Simulation summary

We ran HSE06 on ordered Ta5Mo0.5W0.5 in P-1 and found that its formation enthalpy is -0.06 eV per atom.

We ran HISS on Pb5SnTe6 in C2/m and found that its V/N is 33.9 Å³/atom.

When TiCr5 in C2/m is calculated with MACE-MPA-0 (machine-learned potential), the V/N is 12.4 Å³/atom.

We ran PBEsol on ordered In0.8Al0.2P in Imm2 and found that its polycrystalline longitudinal elastic wave velocity vl is 5.157 km/s, its polycrystalline transverse sound velocity is 2.809 km/s and its Debye temperature from elastic constants is 322.1 K.

When tetragonal zircon BiVO4 in I41/amd (+1.5% uniaxial strain along [001]) is calculated with HSE06, the calculated minimum direct energy gap is 3.711 eV.

When CoTi in P4/mmm (on the lattice of CoMn) is calculated with LDA, the largest local spin magnetic moment μ_spin is 0.105 μB.

We ran PBEsol on In2BiSbSe4 in P2/m (+0.8% biaxial strain in the (001) plane) and found that its energy relative to the unstrained structure is 0.696 meV atom⁻¹ and its average in-plane stress (σxx + σyy)/2 (tensile > 0) is 0.523 GPa.

When ScSbSe3 in P21/m is calculated with r2SCAN+D3(BJ) (remark: without LO-TO splitting), the highest phonon wavenumber at q = 0 (without LO–TO splitting) is 269 cm-1.

We ran r2SCAN on CsBaBr3 in I4/mcm and found that its V/N is 46.3 Å³/atom.

We ran r2SCAN on RhSbSe in P213 and found that its V/N is 20.1 Å³/atom.

When NbW3 in Immm (at 6 GPa) is calculated with r2SCAN, the maximum distance from W to its first-shell neighbors is 2.769 Å and the volume change is -2.034 %.

When MgAl2GeN4 in I-42m (biaxial ε∥ = +3%, (100) plane) is calculated with AM05, the energy relative to the unstrained structure is 14.13 meV atom⁻¹ and the average in-plane stress (σxx + σyy)/2 (tensile > 0) is 6.509 GPa.

When Lu2Hf2O7 in C2/m is calculated with r2SCAN+D3(BJ)-ATM, the electron band mass is 0.46 mₑ.

We ran HSE06 on BeHg3Te4 in P-43m and found that its V/N is 31.6 Å³/atom.

When stannite Cu2HgGeTe4 in I-42m is calculated with HISS (remark: doubtful), the electron band mass is 0.16 mₑ.

We ran PET-OMat-S (machine-learned potential) on Nb2WVC4 in P3m1 and found that its modulus of rigidity (Hill average) is 138.9 GPa, its Hill Young's modulus EH is 360.9 GPa, its C11 is 499.9 GPa, its C12 is 186.3 GPa, its C13 is 161.1 GPa and its C33 is 689.1 GPa.